DFT results

Sn$_4$ZnTe$_5$ (I4); PET-OMat-S (machine-learned potential); formation energy per atom: -0.27 eV/atom
Ca3Sb2S4Te2 (R-3m); MACE-MPA-0+D3(BJ) (machine-learned potential); arithmetic mean of the Voigt and Reuss shear moduli: 27.07 GPa; Young's modulus (Voigt–Reuss–Hill average): 67.80 GPa; elastic constant C$_{11}$: 87.63 GPa; elastic constant C$_{12}$: 25.18 GPa; elastic constant C$_{13}$: 29.04 GPa; elastic constant C$_{33}$: 70.06 GPa
Co5Pd (P-3m1), at 10 GPa; r2SCAN; average DOS within approximately ±0.2 eV of the Fermi level: 0.762 states/eV per atom; degree of spin polarisation around E$_F$: -63.34 %; maximum site-projected spin moment: 1.977 μB
CdZn2S3 (R3m); r2SCAN50; theoretical smallest direct gap: 5.402 eV
Ni2Ag3 (R-3m); r2SCAN (remark: doubtful); magnetic moment: 0.27 Bohr magnetons per atom
AgCuF$_6$ (R-3); SevenNet-0 (machine-learned potential); formation energy per atom: -1.14 eV/atom
InAl5 (Pmmm); PBEsol (remark: doubtful); average DOS within approximately ±0.2 eV of the Fermi level: 0.387 states/eV per atom
Ti3ReNi2 (P4/mmm); r2SCAN; unit-cell parameter a: 3.091 Å; c lattice constant: 8.769 Å; mass density: 8.861 g/cc; average nearest-neighbor distance: 2.612 Å
LuAlNb2O8 (Cm); MACE-MPA-0 (machine-learned potential); frequency of the lowest Γ-point optical mode (negative values denote imaginary frequencies): 87.75 cm-1
Pb$_5$SSe$_2$Te$_2$ (R3m); PET-OMat-S (machine-learned potential); average volume per atom: 31.5 Å3/atom
CBrN (Pmmn), 4 GPa; HSE06+D3; theoretical smallest direct gap: 6.261 eV
CsK2LaI6 (R3); mBEEF; theoretical VBM–CBM gap: 3.35 eV
BeZn$_5$S$_4$Te$_2$ (P3m1); PET-MAD-S 1.6 (machine-learned potential); compression modulus: 65 GPa
Mg$_2$ZnAs$_2$ (P3m1); HISS+SOC; theoretical VBM–CBM gap: 1.35 eV
Zn5Se4Te (C2/m); LDA; average DOS within approximately ±0.2 eV of the Fermi level: 0.256 states/eV per atom
NbWRuC3 (Cm); r2SCAN; room-temperature resistivity: 45.0 μΩ·cm